crystal & symmetry & system & theory & remark & result \\
\hline
wurtzite aluminium nitride & P6₃mc, no. 186 & Ge_Al–Si_Al pair, charge +1, spin 1/2, about Cs symmetry, nucleus: N with 1 Si at 1.72 Å, 2 Al at 1.89 Å and 1 Ge at 2.24 Å, 2.24 Å from the atom with the most spin & HSE & this charge is never the stable one & p contribution to the site's PAW-sphere spin magnetisation 0.137 electrons \\
cubic niobium metal & Im3̄m, no. 229 & fluorine interstitial at a 71° mixed dislocation with Burgers vector b = 1/2⟨111⟩, b = 1/2⟨111⟩, line direction ⟨111⟩, slip plane (110), defect spacing of 8.5 Å along the line & GGA-PBEsol & the same calculation in r2SCAN missed its lab check in other metals & dislocation binding energy E_b (E_b > 0 means attraction) 0.66 eV \\